Formula  Space group  System  Functional  Remark  Surface energy [J/m2]  experiment
Co2AlSi2  P-3m1  (11-20) surface, 5.8 Å film  PBEsol  -  1.89  -
Na5SrCaP3  I-4m2, #119  (100) surface plane, 7.4 Å thick  rSCAN  doubtful: it includes the strain energy of another functional's geometry  0.53  -
rutile-type SiO2  -  (001) surface plane, 8.1 Å thick  SevenNet-0 (machine-learned potential)  -  2.50  SiO2 (amorphous): mean surface energy = 0.259 J/m² (296 K, surface in air, HF solution calorimetry)
CoCu3Sn4  P-3m1  (10-10) surface, 7.0 Å film  PBEsol  -  1.14  -
YRu2P2  I4/mmm, #139  (100) surface plane, 10.0 Å thick  MACE-MPA-0 (machine-learned potential)  -  1.68  -
ScAg2Al  Fm-3m, #225  (110) surface plane, 9.2 Å thick  MACE-MPA-0 (machine-learned potential)  -  1.09  -
Hf2Ti2C3N  R-3m, #166  (11-20) surface plane, 7.9 Å thick  LDA  doubtful: it includes the strain energy of another functional's geometry  3.75  -
LiSc2Ga2  P4/mbm  (100) surface, 10.3 Å film  rev-vdW-DF2  doubtful: it includes the strain energy of another functional's geometry  1.50  -
HfTa2C3  Cmcm  (001) surface, 4.5 Å film  PBEsol  -  2.03  -
2H-InAs  -  (10-10) surface plane, 14.9 Å thick  PBEsol  -  0.48  InAs (F-43m): surface energy = 0.43 J/m² (single crystal, (110) face, indentation)
TiTaSi2  Immm, #71  (100) surface plane, 7.1 Å thick  PBE  -  1.98  -
NbPS  Immm  (001) surface, 6.0 Å film  LDA  doubtful: it includes the strain energy of another functional's geometry  1.73  -
MgGeO3  C2/m, #12  (100) surface plane, 6.2 Å thick  rigid-ion Morse (force field)  -  0.68  -
HfWO4  P4/mmm  (101) surface, 8.7 Å film  PET-OMat-S (machine-learned potential)  -  1.07  -
Ga2S3  Imm2, #44  (100) surface plane, 9.1 Å thick  SCAN  doubtful: it includes the strain energy of another functional's geometry  0.48  -
In5GaAs6  Cm, #8  (010) surface plane, 19.4 Å thick  PET-OMat-S+D3(BJ) (machine-learned potential)  -  0.67  -
Al3PAsSb  Cm  (010) surface, 4.1 Å film  r2SCAN  doubtful: it includes the strain energy of another functional's geometry  0.63  -
HfZrTiN3  Imm2  (010) surface, 9.0 Å film  PBE  -  1.39  -
PtCuAl4  R-3m, #166  (11-20) surface plane, 6.2 Å thick  PBEsol  -  1.48  -
ordered Hg0.5Zn0.5Se  P3m1, #156  (11-20) surface plane, 4.1 Å thick  PBE  doubtful: it includes the strain energy of another functional's geometry  0.10  -
TiCrN2  P4/mmm  (110) surface, 8.3 Å film  SevenNet-0 (machine-learned potential)  -  0.81  -
Mg  Fm-3m, #225  (311) surface plane, 9.5 Å thick  WC  doubtful: it includes the strain energy of another functional's geometry  0.80  Mg (P63/mmc): mean surface energy = 0.79 J/m²
YSc2InN4  I4/mmm, #139  (100) surface plane, 7.0 Å thick  PBEsol  -  1.08  -
cristobalite-like GeSe2  I-42d  (110) surface, 8.2 Å film  PET-OMat-S (machine-learned potential)  -  0.39  -
CoPtSi2  P21, #4  (001) surface plane, 14.1 Å thick  MACE-MPA-0 (machine-learned potential)  -  1.23  -
MgCdSSe  P3m1  (11-20) surface, 8.3 Å film  r2SCAN  -  0.46  -
MgCuAl2  Cmcm, #63  (001) surface plane, 7.0 Å thick  PET-MAD-S 1.6 (machine-learned potential)  -  1.55  -
CoCuAl  F-43m, #216  (110) surface plane, 7.7 Å thick  MACE-MPA-0 (machine-learned potential)  -  0.56  -
GaAl2PAs2  Imm2, #44  (100) surface plane, 8.0 Å thick  LDA  doubtful: it includes the strain energy of another functional's geometry  0.93  -
fluorite-type LuH2  -  (110) surface plane, 14.2 Å thick  revPBE+D3(BJ)  doubtful: it includes the strain energy of another functional's geometry  1.74  -
MnFeNi  P3m1, #156  (11-20) surface plane, 6.1 Å thick  MACE-MPA-0 (machine-learned potential)  -  2.49  -
Cu2O  Pn-3m, #224  (111) surface plane, 9.8 Å thick  PBEsol  -  0.91  -